formula  symmetry  theory  result
monoclinic Sr₄NiAu  C2/c  r2SCAN  nearest neighbours (Sr–Ni) 3.01 Å; nearest neighbours (Sr–Au) 3.17 Å
orthorhombic Ca₂GeO₄ (calcium orthogermanate)  Pnma  r2SCAN  electron mass (along b) 0.47 m_e; electron mass (along c) 0.47 m_e; electron mass (along a) 0.49 m_e
monoclinic KPb(CO₃)₂  C2/c  HSE06  calculated band gap with spin-orbit coupling 0.00 eV
rhombohedral PdTi₄S₈  R3̄m  r2SCAN  interband ε2 (0.5 eV) 23; interband ε2 (0.75 eV) 18; interband ε2 (1 eV) 11; interband ε2 (1.25 eV) 11; interband ε2 (1.5 eV) 13; interband ε2 (2 eV) 9.0
tetragonal La₃Ni₂As₂N₃  I4/mmm  r2SCAN  electrons per atom (filled shells, La 5d) 1.6; band centre from the Fermi level (filled shells, La 5d) -2.90 eV; electrons per atom (filled shells, La 4f) 0.2; band centre from the Fermi level (filled shells, La 4f) -2.30 eV; electrons per atom (filled shells, Ni 3d) 8.9; band centre from the Fermi level (filled shells, Ni 3d) -2.24 eV
KCrGeS3  P21/m  r2SCAN  mean spins with what they induce (Cr) 3 μB
triclinic AuInSn  P1̄  r2SCAN  plasma frequency 5.88 eV; rms Fermi velocity 10.5 ×10⁵ m/s; resistivity times mean free path 15.8 ×10⁻¹⁶ Ω m²; lowest plasma frequency 4.90 eV; highest plasma frequency 6.52 eV; resistivity times mean free path along best axis 13.0 ×10⁻¹⁶ Ω m²
rhombohedral Zn₆O(BO₃)₃(OH)  R3c  r2SCAN  distance to the next valence band 0.00 eV